- atomic Rh adsorbed on Rh(111) precovered with 9.9 AlCl per nm², 1.01 nm² cell: rev-vdW-DF2 net Bader charge on the adsorbate -0.85 e, work function change on adsorption -0.02 eV, highest harmonic wavenumber of the adsorbate 193 cm-1
- Mo(321) with adsorbed Mo(CO)₄: rev-vdW-DF2 net Bader charge on the adsorbate -3.05 e, work function change on adsorption (one adsorbate per 1.11 nm²) 0.54 eV, highest harmonic wavenumber of the adsorbate 1988 cm-1
- RuO adsorbed on Ru(10-15): rev-vdW-DF2 net Bader charge on the adsorbate -0.60 e, work function change on adsorption (one adsorbate per 1.35 nm²) 0.18 eV, highest harmonic wavenumber of the adsorbate 565 cm-1
- atomic O adsorbed on α-cristobalite SiO2(101) with 4.9 Si-H per nm², coverage 0.61 per nm²: r2SCAN+rVV10 (remark: at best metastable, as a reacted form is lower in r2SCAN+rVV10; a bond of the surface opens) net Bader charge on the adsorbate -0.85 e, vacuum level shift on adsorption -0.02 eV, magnitude of the adsorbate's Hirshfeld spin moment 0.00 μB